{"formula": "Al2TeSe4", "sg": "I4/m, No. 87", "xc": "DFT (r2SCAN)", "ΔEf [eV per atom]": -0.73}